Simulation summary

Within PBEsol, Ge<sub>4</sub>P<sub>5</sub>N<sub>3</sub> [R3, rhombohedral] is found to have a density of electronic states g(E) within roughly 0.4 eV on either side of the Fermi level of 0.208 states/eV per atom.
Within r2SCAN, TaNb<sub>3</sub>Ni<sub>8</sub>Cu<sub>4</sub> [Fmm2, orthorhombic] (under 5 GPa) is found to have a density of electronic states g(E) within roughly 0.4 eV on either side of the Fermi level of 0.568 states/eV per atom.
W4MoGe3 [I4/mcm] was studied in r²SCAN+SOC, where its density of electronic states g(E) within roughly 0.4 eV on either side of the Fermi level equals 0.565 states/eV per atom.
Ta2WMoSe8 [P-6m2] (-1.6% uniaxial strain along [11-20]) was studied in rev-vdW-DF2, where its density of electronic states g(E) within roughly 0.4 eV on either side of the Fermi level equals 0.383 states/eV per atom, its E<sub>strain</sub> equals 2.817 meV per atom and its uniaxial stress (tension positive) equals -2.578 GPa.